| compound | system | theory | remark | log10 of the equilibrium fractional coverage by the intact molecule, ignoring reactions (250 °C) |
|---|---|---|---|---|
| methylated a-SiO2 (SiOCH model) with 2.8 Si-CH3 and 1.4 OH per nm² | tricarbonyl(trimethylenemethane)ruthenium adsorbed on a full inhibitor layer of bis(dimethylamino)dimethylsilane (bound by SiMe2(NMe2)2 + H* → SiC4H12N* + C2H7N; 0.7 per nm²), at a gas pressure of 10 Pa, in a 1.45 nm² simulation cell | transition-state theory on HSE06-D3(BJ)//r2SCAN+rVV10 | not checked against measurements; one patch of a glass that a learned potential made; the slab may have a lower form; with estimated vibrations | -8.0 |
| a-Si3N4 with 4.3 NH2/nm² and 4.3 NH/nm² | tetrakis(dimethylamido)hafnium adsorbed on a full inhibitor layer of butyltrihydroxysilane (bound by Si(nBu)(OH)3 + NH2* → SiC4H11O3* + NH3; 3.4 per nm²), less one molecule per cell,, at a gas pressure of 10 Pa, in a 1.16 nm² simulation cell | transition-state theory on HSE06-D3(BJ)//r2SCAN+rVV10 | not checked against measurements; one patch of a glass that a learned potential made; the reference layer relaxed to a lower form; the slab has a lower form; with estimated vibrations | -3.9 |
| Mo(110), with half a layer of O in threefold hollows (2×1) | tricarbonyl(2,3-dimethylbutadiene)ruthenium adsorbed, 1.12 nm² cell, gas at 10 Pa | transition-state theory on optB88-vdW//r2SCAN+rVV10 | not checked against measurements; includes a rearrangement of the surface | 0.0 |
| bare W(110) | HfCl4 adsorbed on a full inhibitor layer of 3-hexyne (bound by hexyne → C6H9* + ½ H2; 3.4 per nm²), 1.48 nm² cell, gas at 10 Pa | transition-state theory on optB88-vdW//r2SCAN+rVV10 | not checked against measurements; with estimated vibrations | -7.9 |